Computed values

Formula & Space group & System & Functional & Lattice constant a [angstrom] & Unit cell dimension c [angstrom] & Average distance from the dopant site to its 2 nearest neighbors [angstrom] & Relative variation of the volume per atom [%] \\
\hline
Pb2TiVO6 & P4/mmm, tetragonal & arsenic replacing oxygen (As_O) (site 1 of 5), 8.33% As & LDA & 3.756 & 9.742 & 2.551 & 20.10 \\